Calculated properties

α-quartz silicon(IV) oxide, Mg(Si) defect, most stable geometry for each charge state; hybrid DFT (HSE06) (remark: the supercell may bias an open shell's anisotropy; not checked against measurements); transition level above the valence band top at a hydrostatic volume change of -1.5% (-1/-2): 3.003 eV; transition level above the valence band top at a hydrostatic volume change of +1.5% (-1/-2): 3.002 eV; transition level above the valence band top at -2% biaxial strain in the (001) plane (-1/-2): 2.988 eV; transition level above the valence band top at +2% biaxial strain in the (001) plane (-1/-2): 3.001 eV; transition level above the valence band top at -1% strain under uniaxial stress along [100] in the most favourable orientation (-1/-2): 3.002 eV; transition level above the valence band top at +1% strain under uniaxial stress along [100] in the most favourable orientation (-1/-2): 2.993 eV
gaseous SiH3(nBu), name: butylsilane; ωB97X-D3(BJ); Si-H distance (center to ligand): 1.489 Å; Si-C distance (center to ligand): 1.873 Å; smallest C-Si-H angle: 110 degrees; largest C-Si-H angle: 111 degrees; H-Si-H angle: 108 degrees
H-covered Si(100) at 1.7 H atoms/nm², starting from the clean p(2×2) buckled-dimer surface, removal of one surface atom as SiH(g), A = 1.18 nm² per surface cell; RPBE//r2SCAN+rVV10 (remark: not checked against measurements; an upper bound); removal energy (at the easiest site found, with any ligands taken from the surface): 5.97 eV
low-density amorphous InGaZnO₄ (5.24 g/cm³), nearest metal to an H on metal at an O vacancy holding two H (charge +2); r2SCAN ΔSCF (remark: not checked against measurements; a learned potential made the glass; without the cell's charged background, about 0.2 eV higher per unit of positive charge; some sites include a lasting rearrangement of the glass); core-level Ga 2p binding-energy shift (relative to its element's mean in the defect-free film, mean over 6 sites where that is Ga): 0.32 eV; core-level Ga 2p binding-energy shift (relative to its element's mean in the defect-free film, lowest of 6 sites where that is Ga): 0.14 eV; core-level Ga 2p binding-energy shift (relative to its element's mean in the defect-free film, highest of 6 sites where that is Ga): 0.44 eV
intrinsic stacking fault on (111) in a random diamond-cubic Si0.667Ge0.333 alloy, no segregation; HSE06 on r2SCAN geometries (remark: the same calculation in r2SCAN missed its lab check); fault energy: 54.3 mJ/m²
cubic Ga₂RhLi (Fm3̄m, no. 225), single-crystalline, (110) top surface, in-plane current with I ⟂ [11̄0], specularity parameter p = 0 at all surfaces; r2SCAN + a Boltzmann size-effect model (remark: not checked against measurements; its bulk resistivity comes from a calculation that missed its lab check); thin-film resistivity at 295 K (5 nm thick): 24.1 μΩ cm; thin-film resistivity at 295 K (10 nm thick): 20.4 μΩ cm; thin-film resistivity at 295 K (20 nm thick): 18.4 μΩ cm
Al₂SiO₅ with an amorphous structure, reaction Si-O + H2O → Si-OH + H-O of one molecule with one Si-O bond, at one 1.57 Å bond chosen for a low-energy saddle point, where the Si under attack has 4 O neighbours and the leaving O has 1 Si and 1 Al, its other bond lying at 147° to this one; r2SCAN+rVV10 (remark: barely checked against measurements; a learned potential made the glass; other bonds change too; probably about 0.2 eV too low, to judge by coupled cluster on molecules; the search is unsure in glasses with a metal; includes the molecule's move from another atom, where it may react more easily; the attacked bond doesn't fully break); activation barrier (from the molecule's lowest state beside the bond): 0.67 eV
cubic copper (Fm3̄m, no. 225), Mg-H pair (Mg on Cu's site and interstitial H), separated by 2.02 Å, 4 host atoms adjacent to both, 5 Cu around H, 108-site supercell; DFT (r2SCAN); change in the relaxation volume on pairing: 0.4 Å³; largest displacement of a host atom: 0.09 Å; Bader charge of Mg: 1.54 e; shortest Mg-Cu distance: 2.54 Å; displacement of Mg off the lattice site: 0.08 Å; Bader charge of H: -0.36 e
cubic iridium (Fm3̄m, no. 225), Hᵢ defect, supercell, N_sites = 108; DFT (r2SCAN) (remark: not checked against measurements); site preference energy (by which it's more stable than H off-centre on a vacant Ir site, with any replaced atom going to the bulk): 0.67 eV
reaction [CrCl₂(H₂O)₄]⁺ + Cl⁻ ⇌ [CrCl₃(H₂O)₃] + H₂O in aqueous solution; PBE0-D3(BJ)/SMD//B3LYP-D4 with no outer waters (remark: the same calculation in ωB97M-V/SMD missed its lab check; the method's mean absolute error on like measurements is 8.8 log units); log10 of the binding constant at 25 °C: 8.8
CHC(C)O(ads) → CC(C)O(ads) + H(ads) on the Mo(111) surface; optB88-vdW//rev-vdW-DF2 (remark: the same calculation in rev-vdW-DF2 missed its lab check); activation barrier from the adsorbed reactant: 1.27 eV
monoclinic ZrO2 (P21/c), interstitial H next to interstitial O, charge -1, atom: O with 3 Zr at 2.09 to 2.14 Å and 3 O at 2.32 to 2.63 Å, 2.3 Å from the defect; PBEsol ΔSCF on r2SCAN geometries (remark: such values missed their lab check); core-level O 1s binding-energy shift (relative to the same site in the perfect crystal): -0.61 eV; core-level O 1s binding-energy shift (relative to the mean over O's sites in the perfect crystal): -0.83 eV
bare NiAl(110), Si atom (bonded to 2 N and 2 C) of intact adsorbed SiMe2(NMe2)2, coverage 1.08 per nm²; r2SCAN ΔSCF on r2SCAN+rVV10 geometries (remark: not checked against measurements); initial-state part of the Si 2p3/2 shift (relative to Si bonded to 2 N and 2 C in gaseous SiMe2(NMe2)2, after adding the adsorbate-free surface's work function): 2.81 eV
amorphous indium gallium zinc oxide (In:Ga:Zn = 1:1:2 in atomic ratio) with interstitial oxygen, at a site where it rests at charge 0 as a peroxide ion, with O bonded to Ga at 1.90 Å, In at 2.47 Å, and O bonded to Ga at 1.89 Å, Zn at 2.03 Å; HISS (remark: a learned potential made the glass; not checked against measurements, and a related check on crystals missed; a single hole may be bound too weakly; one site in one model; a lower form of another sort isn't counted); transition level below conduction band (0/-1): 0.09 eV; transition level above valence band (0/-1): 3.38 eV
tetragonal rutile SnO2, Re on Sn's site, charge +3; DFT (r2SCAN); Bader charge of O (mean over 6 atoms 1.9 Å from the defect's centre): -1.09 e; Bader charge of Sn (mean over 2 atoms 3.2 Å from the defect's centre): 2.56 e; Bader charge of O (mean over 4 atoms 3.6 Å from the defect's centre): -1.26 e; Bader charge of O (mean over 3 atoms 3.7 Å from the defect's centre): -1.25 e
gaseous MnCp2⁺, triplet, cation of: bis(cyclopentadienyl)manganese; r2SCAN-D4//ωB97X-D3(BJ); electronic energy of the quintet relative to the triplet: 0.62 eV
aqueous cleavage of the In-O bond of In(OH)2(H2O)-OSn(OH)3 (a cluster model of an oxide of In, Ga, Zn or Sn, such as IGZO or ITO) by H3PO4, with 3 extra explicit water molecules and 1 M etchant, route where the new group first attaches to the metal; PBE0-D3(BJ)/SMD//B3LYP-D4 (remark: this method missed its lab check; includes the metal's uptake of water; the metal may hold too few waters; forms with a further bridge, which can be much lower, were left out); Gibbs energy of the reactant complex relative to the separated reactants (25 °C): -78.5 kJ/mol; Gibbs energy of the intermediate relative to the separated reactants (with the bond whole and a new group other than water on the metal, 25 °C): -118.1 kJ/mol; Gibbs energy of the second transition state relative to the separated reactants (In-O breaks, 25 °C): -81.8 kJ/mol; Gibbs energy of the product complex relative to the separated reactants (25 °C): -88.7 kJ/mol
monoclinic AlCu (C2/m, no. 12), Co(Al) defect, Al site, Wyckoff position 2d, β = 125°; RPBE + defect scattering theory (remark: not checked against measurements; it's magnetic in only some functionals); residual resistivity in the dilute limit (averaged over directions): 14.0 μΩ cm per at.%
zinc-blende AlAs (F-43m), O on As's site, charge -1, O relaxed off the site, no free-carrier scattering, 1e20 defects/cm³; r2SCAN + T-matrix and Boltzmann transport (remark: this method missed its lab check on dopants that give free carriers; the defect's scattering is probably a little low); mean phonon-defect scattering rate from the force-constant change alone (0.5 THz): 0.058 ns⁻¹; mean phonon-defect scattering rate from the force-constant change alone (1 THz): 1.1 ns⁻¹; mean phonon-defect scattering rate from the force-constant change alone (1.5 THz): 8.1 ns⁻¹; mean phonon-defect scattering rate from the force-constant change alone (2 THz): 41 ns⁻¹; mean phonon-defect scattering rate from the force-constant change alone (3 THz): 79 ns⁻¹; mean phonon-defect scattering rate from the force-constant change alone (4 THz): 110 ns⁻¹
Si substituting for Al at the Σ5 (310)[001] symmetric tilt grain boundary in θ-CuAl₂, 0.91 nm² per solute atom; DFT (r2SCAN) (remark: not checked against measurements); Rice-Wang change in the work of separation per solute atom (negative if embrittling) (solute left where the cleavage finds it): -0.05 eV; change in the work of separation per area (solute left where the cleavage finds it): -0.01 J/m²; free-surface segregation energy from a substitutional site in bulk CuAl2 (negative if bound) (solute left where the cleavage finds it): -0.27 eV
In₀.₅Ga₀.₅As (110) surface, otherwise clean, reaction CH3* + H* → CH4(g) (recombinative desorption) at two bonded surface atoms (Ga-CH3 and As-H), lateral cell area of 1.46 nm²; ωB97M-V//r2SCAN+rVV10 (remark: not checked against measurements; one random arrangement of the alloy); reaction energy (to the separated products): -0.17 eV; reaction energy (to the adsorbed products, before desorption): -0.37 eV; desorption energy of the gaseous product: 0.20 eV
polar orthorhombic (Pca21) Hf₀.₅Zr₀.₅O₂ with Si on 3.12% of the cation sites, zero stress, one Zr₁₆Hf₁₅SiO₆₄ special quasirandom structure (SQS); r2SCAN+rVV10; mean Bader charge of Si: 3.27 e; mean Bader charge of Hf: 2.73 e; mean Bader charge of Zr: 2.69 e; mean Bader charge of O: -1.36 e
Al-terminated θ-CuAl2(110) / one sheet of graphene / Al-terminated θ-CuAl2(110) junction, bottom first, surface-cell ratio 1:4:1, strained no more than 1.3%, each crystal rotated 28° then 28° from the previous one measured between close-packed rows, zigzag rows of the sheet; r2SCAN+rVV10 (remark: an idealized interface); net Bader charge per area of the lower CuAl2: 0.3 e/nm²; net Bader charge per area of the graphene: -0.5 e/nm²; net Bader charge per area of the upper CuAl2: 0.3 e/nm²
hydroxylated bixbyite In₂O₃(111) surface with 3.4 bridging OH groups per nm², surface In atom (bonded to 5 O, and to O of the adsorbate; 1.7 Å below the adsorbate-free surface's top heavy atom; one of 2 alike) beside the adsorbed product of the step O-H* + MoO2Cl2 → O-MoO2Cl* + HCl, adsorbate coverage of 0.56 per nm²; r2SCAN on r2SCAN+rVV10 geometries (remark: the product may have lower forms); Bader charge of In (ground state): 1.93 e; Bader charge of In (with the core hole, counting its charge): 2.37 e; range of the initial-state In 3d5/2 shifts over the like atoms (highest less lowest): 0.17 eV
gas-phase dissociative ionization e⁻ + PHMe2 → PHMe⁺ + CH3 + 2 e⁻; CCSD(T)//ωB97X-D3(BJ) (remark: not checked against measurements); thermochemical threshold energy at 0 K: 11.75 eV
amorphous HfO2 with 6.7 OH per nm², reaction O-H* + Hf(MeCp)2Me(OMe) → O-Hf(MeCp)2(OMe)* + CH4 (Hf(MeCp)2Me(OMe) = methoxo(methyl)bis(methylcyclopentadienyl)hafnium) at a full inhibitor layer of bis(dimethylamino)dimethylsilane (bound by SiMe2(NMe2)2 + H* → SiC4H12N* + C2H7N; 1.7 per nm²), less one molecule per cell,, 1.19 nm² cell; optB88-vdW//r2SCAN+rVV10 (remark: not checked against measurements; a spectator ligand has slipped on or left its metal; one patch of a glass that a learned potential made); transition-state energy (relative to the separated reactants): 0.05 eV; activation barrier (from the adsorbed state): 1.75 eV; shift of the transition-state energy by the inhibitor (inhibited less uninhibited surface, each at its best site): 0.69 eV; reaction energy (from the separated reactants to the adsorbed products): -2.37 eV; reaction energy (from the separated reactants to the separated products): -2.08 eV
gaseous GeF(NH2)⁺, doublet, cation of: amidofluorogermanium; ωB97X-D3(BJ); Ge-F distance: 1.714 Å; Ge-N distance: 2.159 Å; F-Ge-N angle: 86 degrees
the aqueous cleavage of the Si-H bond of SiH(SiH3)2-H (a cluster model of silicon) by acid hydrolysis with H3O⁺, 3 further explicit waters, etchant at 1 mol/L, direct path with no adduct; DLPNO-CCSD(T)/CBS//B3LYP-D4 plus ωB97M-V/SMD solvation (remark: this method missed its lab check; probably too high, as the hydronium must stay beside the bond); Gibbs energy of the reactant complex relative to the separated reactants (25 °C): 36.1 kJ/mol; Gibbs energy of the transition state relative to the separated reactants (Si-O forms, Si-H breaks and 2 H transfers, 25 °C): 150.4 kJ/mol; Gibbs energy of the product complex relative to the separated reactants (25 °C): 4.1 kJ/mol
the gas-phase ion-pair formation e⁻ + HfBr4 → HfBr3⁺ + Br⁻ + e⁻; PBE0-D3(BJ)//ωB97X-D3(BJ) (remark: not checked against measurements); thermochemical threshold energy at 0 K: 8.79 eV
cubic trimolybdenum silicide (Pm3̄n, no. 223), free-standing 0.78 nm thick (110) film, 9-atomic-layer slab, Si termination on both surfaces, 300 K, current ∥ [11̄0]; RPBE on rescaled r2SCAN geometries (remark: not checked against measurements); ballistic conductance per width (Fermi level shifted by -0.2 eV): 4.85 G₀/nm; ballistic conductance per width (Fermi level shifted by -0.1 eV): 5.54 G₀/nm; ballistic conductance per width (Fermi level shifted by +0.1 eV): 4.22 G₀/nm; ballistic conductance per width (Fermi level shifted by +0.2 eV): 4.75 G₀/nm
gas-phase dissociative electron attachment e⁻ + BCl2(OtBu) → BCl2 + OtBu⁻; ωB97M-V//ωB97X-D3(BJ) (remark: not checked against measurements); thermochemical threshold energy at 0 K: 4.11 eV
amorphous In-Ga oxide (In:Ga = 1:1), Ga atom (neighbours O at 1.84, 1.88, 1.90 and 2.08 Å; nearest metal Ga at 2.85 Å; 2.0 Å from the defect) at an O vacancy (charge +1; the missing O was bonded to 1 In and 2 Ga; nearest metals Ga at 1.7 Å, Ga at 2.0 Å, In at 2.3 Å, In at 3.5 Å and In at 3.5 Å); HSE06 on r2SCAN geometries (remark: a learned potential made the glass; this form is never the stable one in HSE06); net s spin on the atom (in its PAW sphere): 0.042 electrons; net p spin on the atom (in its PAW sphere): 0.050 electrons; net d spin on the atom (in its PAW sphere): 0.013 electrons